Computed values

Task: estimate the r2SCAN result for AlP in P42/mnm.
Answer: density 2.246 g/cm3, mean NN distance 2.352 Å, a-axis lattice constant 6.635 Å, cell length c 3.893 Å and mean distance between the phosphorus site and the 4 closest atoms 2.369 Å
Experiment gives AlP (cubic, F-43m) a density of 2.4 g/cm³ (300 K).

Q: What does PBEsol give for HfZrIn in No. 129 (-1.2% biaxial strain in the (110) plane)?
A: The DOS within ~0.2 eV of EF is 0.900 states/eV per atom, the E(ε) − E(0) is 4.830 meV atom⁻¹ and the mean biaxial stress (tension positive) is -2.994 GPa.

Task: estimate the PBEsol result for Cr2Ni in No. 69.
Answer: volume per atom 10.8 Å³/atom

Task: estimate the r2SCAN result for Ti3FeIrGa3 in No. 174.
Answer: density 8.333 g/cm3, mean NN distance 2.552 Å, a-axis lattice constant 6.840 Å, cell length c 2.955 Å, average distance from Ir to its 11 nearest neighbors 2.705 Å and average distance from Fe to its 11 nearest neighbors 2.598 Å

Q: What does PBEsol give for Pb4Ge3Sn in No. 156?
A: The formation energy is 0.30 eV/atom.

Task: estimate the r2SCAN result for Ag2PbSTe2 in No. 36.
Answer: DOS within ~0.4 eV of EF 0.503 states/eV per atom

Q: What does PET-MAD-S 1.6+D3(BJ) (machine-learned potential) give for K3GeSe3 in No. 12?
A: The volume per atom is 30.7 Å³/atom.

Task: estimate the TM result for Ag2HgBr2I2 in No. 1.
Answer: calculated band gap 1.41 eV